Simulation summary

With PET-OMAD-S (machine-learned potential), we obtain for PbHg3S2Te2 (Amm2) a mean atomic volume of 30.0 Å3/atom.
Calculations on In2Al2PBi3 (P3m1) with PBEsol yield a Voigt–Reuss–Hill shear modulus of 19.14 GPa, a Young's modulus (Voigt–Reuss–Hill average) of 50.19 GPa, a stiffness matrix element C11 of 70.49 GPa, a stiffness matrix element C12 of 34.38 GPa, a stiffness matrix element C13 of 25.00 GPa and a stiffness matrix element C33 of 89.82 GPa.